Computed values

Formula, Symmetry, System, Functional, Remark, Highest optical phonon frequency at Γ [cm-1]
Mo8NbW, P-1, cell parameters taken from Mo8CrW, GGA-PBEsol, without LO-TO splitting, 294
GaAlBP3, Imm2, on the lattice of GaAlBAs3, MACE-MPA-0 (machine-learned potential), without LO-TO splitting, 488
Cd2Zn2STe2Se, Pm, -, PET-OMAD-S (machine-learned potential), without LO-TO splitting, 272
CsScO2, P4/nmm, -, PET-OMAD-S (machine-learned potential), without LO-TO splitting, 755
Al3B3P4As2, P3m1, -, GGA-PBEsol, without LO-TO splitting, 743
AsPO2F6, P-1, -, rVV10, without LO-TO splitting, 1124
YCrF6, R-3, -3% biaxial strain in the (0001) plane, r²SCAN, without LO-TO splitting, 632
SnCdS2, R-3m, cell parameters taken from SnHgS2, GGA-PBEsol, without LO-TO splitting, 320
TiCrNiAl, F-43m, -1.2% uniaxial strain along [001], MACE-MPA-0 (machine-learned potential), without LO-TO splitting, 309
AlRuAs, P4/nmm, -, GGA-PBEsol, without LO-TO splitting, 396
Ca2Rh3In, R-3m, -, HSE, without LO-TO splitting, 259
MgCd2HgTe4, Amm2, -, GGA-PBEsol, without LO-TO splitting, 250
SrPbCu2Sb2, P-3m1, -, r²SCAN, without LO-TO splitting, 183
GeC, P-6m2, (0001) plane strained biaxially by -3%, CHGNet 0.3.0 (machine-learned potential), without LO-TO splitting, 952
Cd3Hg2Se5, R3m, cell parameters taken from Cd3Hg2S5, PET-OMAD-S+D3(BJ) (machine-learned potential), without LO-TO splitting, 242
Sc3ZnAl2, P4/mmm, "+3% biaxial strain in (110), no Poisson relaxation", MACE-MPA-0 (machine-learned potential), without LO-TO splitting, 257